First-principles data

monoclinic Ca2ZrSnS6 in P2_1/c / PET-OMAD-S (machine-learned potential) / lowest zone-centre optic mode frequency (negative when imaginary): 31.90 cm^-1
rhombohedral BaTiH4 in R-3m, (11-20) slab, film thickness 5.2 Å / HSE12s (remark: doubtful) / EA: 1.39 eV
SrGaSb in Pnma, (110) surface, 8.3 Å film / DFT-HSE06 / density of states N(E) averaged over approximately E_F ± 0.2 eV: 0.130 states/eV per atom
orthorhombic MgCd2S3 in Cmc2_1, (100) slab, film thickness 6.1 Å / HSEsol+SOC / calculated energy gap: 3.37 eV